Calculated properties

At the r²SCAN level, a S substitutional on O adjacent to a Ca substitutional on Hf (SO–CaHf) in m-hafnium(IV) oxide (remark: the host may rearrange around Ca_Hf–S_O(+6); Ca_Hf–S_O(+6) may not be converged) shows a metastable transition level ε(6+/5+) measured from the VBM of -0.23 eV.
According to r²SCAN, a missing Zr atom adjacent to a Ti substitutional on Zr (VZr–TiZr) in m-zirconium(IV) oxide (remark: the host may rearrange around Ti_Zr–v_Zr(-2); Ti_Zr–v_Zr can rearrange into a lower defect) has a metastable transition level ε(1-/2-) measured from the VBM of 1.25 eV and a metastable transition level ε(2-/3-) measured from the VBM of 1.36 eV.
At the HSE level, a Ga substitutional on Hf (GaHf) in ordered Hf$_{0.5}$Zr$_{0.5}$O$_{2}$ (Pc, #7) (alloy with ordered site occupancy) (remark: some electrons of Ga_Hf(-3) may be the host's own; the host may rearrange around Ga_Hf(-3)) shows a metastable transition level ε(2-/3-) measured from the VBM of 5.17 eV and a metastable transition level ε(2-/3-) measured down from the CBM of 0.41 eV.
According to HSE, N on O's site next to a vacancy of Ga in InGaZnO4 (P2/m) (an ordered alloy) (remark: the host may rearrange around N_O–v_Ga(+2)) has a metastable transition level ε(3+/2+) measured from the VBM of 0.36 eV and a metastable transition level ε(3+/2+) measured down from the CBM of 2.62 eV.
At the HSE level, a F substitutional on O adjacent to a Ca substitutional on Al (FO–CaAl) in sapphire (aluminum(III) oxide) shows a metastable transition level ε(1-/2-) measured from the VBM of 7.17 eV and a metastable transition level ε(1-/2-) measured down from the CBM of 0.94 eV.